Calculated properties

r2SCAN run on ZrW2O8 [P2_13, No. 198], neutral vacancy on the W sublattice, Wyckoff 4a, (x, y, z) = (0.59, 0.59, 0.59), W-rich chemical potentials finished: ΔM_net = 0.0 μ_B